First-principles data

1. Zr-site B in amorphous Ru50Zr50, mean over sites: PBEsol on r2SCAN geometries (remark: not checked against measurements; a learned potential made the glass; only 1 site gave a value; sites were chosen for an easy hop of the host's atom) barrier to hop into a neighbouring Zr vacancy 0.37 eV